We ran r²SCAN+rVV10 on an isolated slab with 6 metal-atom layers built from bulk ferroelectric Pca21 ZrO2 in the (001) orientation (c as the polar axis, per 1×2 cell of area 53 Å²: 2 Dy replacing Zr in the innermost layers, 1 O missing, negative surface decorated with 2 H⁺ and positive surface with as many OH⁻) (remark: not checked against measurements; the doped film is only metastable; includes a rearrangement of a face) and found that its E_sol per Dy (bixbyite Dy2O3 → monoclinic ZrO2) is -0.078 eV per Dy.